We ran PET-OMat-S (machine-learned potential) on LiK2P (R3m, No. 160) (remark: doubtful: it relaxed to a cell whose proportions differ from the given one's by over 8%; without LO-TO splitting) and found that its highest-frequency Γ mode without LO–TO splitting is 301 cm-1.
We ran r2SCAN+D4 on La3Zn (P4/mmm) and found that its E_form is -0.16 eV per atom.